Calculated properties

Q: What does DFT (r2SCAN) give for Si substituting for Al in Mo5RuAgAl (space group Pmm2) (1 in 4)?
A: The substitution energy E_sub is -0.11 eV.

Q: What does N12 give for a (100)-oriented surface of orthorhombic BeHgZn3Te5 (space group Imm2) (film 4.3 angstroms in thickness) (remark: doubtful: it includes the strain energy of another functional's geometry)?
A: The surface energy is 0.14 J/m^2.

Task: estimate the hybrid DFT (HSE06) result for a neutral Zn-on-Ag antisite (next to 12 Ag, 1 Ca and 1 Zn) in triclinic CaAg11Zn (space group P-1) (pure-element reservoirs, 26-atom supercell) (remark: doubtful: it includes the strain energy of another functional's geometry).
Answer: defect formation energy 0.00 eV

Q: What does hybrid DFT (HSE06) give for tetragonal PdZnIn4 (space group P4/mmm)?
A: The calculated energy gap is 0.00 eV.

Task: estimate the DFT (r2SCAN) result for an As-for-S substitution (6-fold site) in orthorhombic RaMg2S3 (space group Immm) (substitution level 1/27).
Answer: total spin moment per cell 1 μ_B and highest spin magnetic moment among all atomic sites 0.441 μ_B

Q: What does DFT (r2SCAN) give for a Fe-for-Ga substitution in orthorhombic In3Ga2As3Sb2 (space group F222) (substitution level 1/6)?
A: The cell length a is 6.103 angstrom, the lattice constant b is 6.102 angstrom, the unit cell dimension c is 30.69 angstrom, the average distance from the dopant site to its 4 nearest neighbors is 2.551 angstrom and the ΔV/V (per-atom volumes) is -0.317 %.

Task: estimate the DFT-PBEsol result for a neutral Mg-on-Zn antisite in trigonal Mg2ZnSb2 (space group P3m1) (45-atom simulation cell).
Answer: density of states within about 0.4 eV of the Fermi energy 0.129 states/eV per atom

Q: What does DFT-PBEsol give for a (110)-oriented surface of cubic Cs2InCrI6 (space group Fm-3m) (film 8.3 angstroms in thickness) (remark: not the ground state)?
A: The highest spin magnetic moment among all atomic sites is 3.027 μ_B.